According to DFT-r2SCAN, the carbon–oxygen complex (C_{Si}–O_{C}) in 3C-SiC (3C polytype, charge +1, C3v symmetry, atom: the defect's C, with 3 C as neighbours) has a largest eigenvalue of the on-site force-constant matrix (all other atoms held fixed) of 27.4 eV/Å², a second-largest eigenvalue of the single-atom Hessian (all other atoms frozen) of 26.9 eV/Å² and a self-force constant along the softest principal axis with the rest of the lattice frozen of 10.8 eV/Å².